DFT results

Calculations on the band of the O-H stretch of hydrogen-bonded OH bonded to Si (2 modes per cell) at the reacting site before the step O-H* + O-MoOCl3* → (O)2MoOCl2* + HCl (earlier: MoOCl4 binds at O-H and loses Cl as HCl) on amorphous SiO2 with 4.1 OH per nm² (1.5 nm² cell) with rev-vdW-DF2 (remark: one small patch, and a learned potential made the glass) yield an average length of the stretching bonds of 0.982 Å.